Simulation summary

With PBE, we obtain for TiTa2 [P-3m1] (remark: without LO-TO splitting) a highest zone-center phonon frequency of 164 cm⁻¹. Calculations on tetragonal CoFeNi [I4mm, #107] with SevenNet-l3i5 (machine-learned potential) (remark: without LO-TO splitting) yield a highest zone-center phonon frequency of 289 cm⁻¹.